Calculated properties

| Compound | Space group | Theory | Bulk modulus [GPa] |
|---|---|---|---|
| FeOsAl₄ | I4₁/amd, No. 141 | r2SCAN meta-GGA | 182 |
| LaIrIn | P6̄2m, No. 189 | r2SCAN meta-GGA | 102 |
| Fe₂W₂MoO₁₂ | P2₁/c, No. 14 | r2SCAN+U | 19 |
| chalcopyrite MgGeP₂ | - | r2SCAN+rVV10 | 73 |
| Ti2Ni3Si | P63/mmc | r2SCAN meta-GGA | 198 |
| WRe | P2₁/m, No. 11 | r2SCAN meta-GGA | 350 |
| TaNbC₂ | Fd3̄m, No. 227 | r2SCAN meta-GGA | 326 |
| SrBeSi₂S₆ | I4/mcm, No. 140 | r2SCAN+rVV10 | 38 |
| Mg₂Co₅SiB₂ | P4/mbm, No. 127 | r2SCAN meta-GGA | 209 |
| Nb₂Cr₃Si | P6₃/mmc, No. 194 | r2SCAN meta-GGA | 240 |
| PbMo₃O₆(PO₄)₂ | P2₁/m, No. 11 | r2SCAN+U | 71 |
| KSc12Te15 | P-62m | r2SCAN+rVV10 | 28 |
| Nb₄Al₄Si₇C₁₄ | P3m1, No. 156 | r2SCAN meta-GGA | 229 |
| Sr₅Ir₂O₉ | P321, No. 150 | r2SCAN meta-GGA | 99 |
| Cd₂Ti₄N₃ | R3̄m, No. 166 | r2SCAN meta-GGA | 162 |
| Zr₂MnGe₂ | P4/mbm, No. 127 | r2SCAN meta-GGA | 122 |
| Sc6ThHf7N14 | R-3 | r2SCAN meta-GGA | 235 |
| Pt₂AgCd | R3̄m, No. 166 | r2SCAN+rVV10 | 179 |
| Ni6ZnGa5 | P-3m1 | r2SCAN meta-GGA | 175 |
| TlSr2MoReTcO12 | C2/c | r2SCAN meta-GGA | 50 |
| CoRhGa₂ | Fm3̄m, No. 225 | DFT (PBEsol) | 200 |
| Pd₃Pt₃Sn₂Si | P6̄2m, No. 189 | r2SCAN meta-GGA | 176 |
| wurtzite-derived ZnSiN₂ | - | r2SCAN+rVV10 | 221 |
| CaPb2WO6 | P21/c | r2SCAN+rVV10 | 134 |
| InAl₃P₄ | P4̄3m, No. 215 | r2SCAN meta-GGA | 84 |
| ZnGeWO₆ | P312, No. 149 | r2SCAN meta-GGA | 156 |
| Ti₄Nb₄Pt₉ | I4mm, No. 107 | DFT (PBEsol) | 238 |
| Li₈TlPb₂BiO₁₂ | P2, No. 3 | r2SCAN meta-GGA | 90 |
| NiPtP₄ | Pna2₁, No. 33 | r2SCAN meta-GGA | 169 |
| YZr3N4 | Pm-3m | DFT-LDA | 258 |
| Ru₂AlSi₂ | P4/mmm, No. 123 | r2SCAN meta-GGA | 206 |
| Y₅TaWO₁₂ | P1̄, No. 2 | r2SCAN meta-GGA | 165 |